Within harmonic transition-state theory on optB88-vdW//rev-vdW-DF2, the reaction Co(EtCp)2* → Co(cyclo[C(CHCH3)CHCHCHCH])(EtCp)* + H* on Si-terminated CoSi2(111) precovered with 16.1 Si per nm² (simulation cell of 1.49 nm² in the surface plane) (remark: the same calculation in rev-vdW-DF2 missed its lab check on clean surfaces' barriers; may be too fast, as any rise to the separated fragments isn't counted) is found to have a base-10 logarithm of the forward reaction rate constant in s⁻¹ at 200 °C of 1.5, a base-10 logarithm of the forward reaction rate constant in s⁻¹ at 300 °C of 3.5, a base-10 logarithm of the forward reaction rate constant in s⁻¹ at 400 °C of 4.9 and a log10 γ at 300 °C, γ = reaction probability per gas-surface collision of -0.8.
Within harmonic transition-state theory on RPBE//rev-vdW-DF2, the elementary step ZrBr4* → ZrBr3* + Br* on D0₂₃-type ZrAl3(110) with Al termination is found to have a base-10 logarithm of the forward reaction rate constant in s⁻¹ at 200 °C of 6.4, a base-10 logarithm of the forward reaction rate constant in s⁻¹ at 300 °C of 7.6, a base-10 logarithm of the forward reaction rate constant in s⁻¹ at 400 °C of 8.4, a common logarithm of the rate constant of the back reaction in s⁻¹ per site, at 300 °C and unit coverages of 8.4 and a log10 γ at 300 °C, γ = reaction probability per gas-surface collision of -0.7.
Within harmonic transition-state theory on r2SCAN+rVV10//rev-vdW-DF2, the reaction Rh(EtCp)(chd)* → Rh(chd)* + (EtCp)* on Rh(111) precovered with 10.2 H per nm² (1.57 nm² cell, chd: 1,3-cyclohexadiene) (remark: the same calculation in rev-vdW-DF2 missed its lab check on clean surfaces' barriers; DFT didn't follow the whole path; the saddle is mainly another motion than the bond's breaking; the slab's lower magnetic state isn't used; may be too fast, as any rise to the separated fragments isn't counted) is found to have a base-10 logarithm of the forward reaction rate constant in s⁻¹ at 200 °C of 8.2, a base-10 logarithm of the forward reaction rate constant in s⁻¹ at 300 °C of 8.9 and a base-10 logarithm of the forward reaction rate constant in s⁻¹ at 400 °C of 9.3.
the reaction NH2NH* → NH2N* + H* on Pt(111) was studied in harmonic transition-state theory on rev-vdW-DF2 (remark: this method missed its lab check on barriers), where its base-10 logarithm of the forward reaction rate constant in s⁻¹ at 200 °C equals 1.3, its base-10 logarithm of the forward reaction rate constant in s⁻¹ at 300 °C equals 3.5, its base-10 logarithm of the forward reaction rate constant in s⁻¹ at 400 °C equals 5.0 and its common logarithm of the rate constant of the back reaction in s⁻¹ per site, at 300 °C and unit coverages equals 1.7.
Within harmonic transition-state theory on rev-vdW-DF2, CH3OH(a) → CH3(a) + OH(a) on Mo(110) precovered with 2.7 × 10¹⁴ CH2CHCH2/cm² (simulation cell of 1.12 nm² in the surface plane) (remark: this method missed its lab check on clean surfaces' barriers; only an estimate, as no saddle converged) is found to have a base-10 logarithm of the forward reaction rate constant in s⁻¹ at 200 °C of 5.8, a base-10 logarithm of the forward reaction rate constant in s⁻¹ at 300 °C of 7.3, a base-10 logarithm of the forward reaction rate constant in s⁻¹ at 400 °C of 8.4 and a common logarithm of the rate constant of the back reaction in s⁻¹ per site, at 300 °C and unit coverages of -8.3.
the reaction Hf(CH3O)(MeCp)2(NH)* → Hf(CH3O)(MeCp)2* + NH* on Hf/N-terminated HfN(100) was studied in harmonic transition-state theory on optB88-vdW//rev-vdW-DF2 (remark: the same calculation in rev-vdW-DF2 missed its lab check on barriers), where its base-10 logarithm of the forward reaction rate constant in s⁻¹ at 200 °C equals -1.6, its base-10 logarithm of the forward reaction rate constant in s⁻¹ at 300 °C equals 0.7, its base-10 logarithm of the forward reaction rate constant in s⁻¹ at 400 °C equals 2.3 and its common logarithm of the rate constant of the back reaction in s⁻¹ per site, at 300 °C and unit coverages equals 10.9.
the reaction Ru(chd)(CO)3* → Ru(CO)3* + chd* on Ru(10-15) precovered with 5.9 CO per nm² (1.69 nm² cell, chd: 1,3-cyclohexadiene) was studied in harmonic transition-state theory on r2SCAN+rVV10//rev-vdW-DF2 (remark: the same calculation in rev-vdW-DF2 missed its lab check on clean surfaces' barriers; the barrier may be far too high, as the path may not begin at the reactant's lowest pose; may be too fast, as any rise to the separated fragments isn't counted; DFT didn't follow the whole path), where its base-10 logarithm of the forward reaction rate constant in s⁻¹ at 200 °C equals 3.1, its base-10 logarithm of the forward reaction rate constant in s⁻¹ at 300 °C equals 5.1 and its base-10 logarithm of the forward reaction rate constant in s⁻¹ at 400 °C equals 6.5.
the reaction Hf(CH3O)(MeCp)2(CH3)* → Hf(cyclo[C(CH2)CHCHCHCH])(CH3O)(MeCp)(CH3)* + H* on Si-terminated HfSi(210) (axes b < c < a) was studied in harmonic transition-state theory on r2SCAN+rVV10//rev-vdW-DF2 (remark: the same calculation in rev-vdW-DF2 missed its lab check on barriers), where its base-10 logarithm of the forward reaction rate constant in s⁻¹ at 200 °C equals 3.3, its base-10 logarithm of the forward reaction rate constant in s⁻¹ at 300 °C equals 4.9, its base-10 logarithm of the forward reaction rate constant in s⁻¹ at 400 °C equals 6.1 and its log10 γ at 300 °C, γ = reaction probability per gas-surface collision equals 0.0.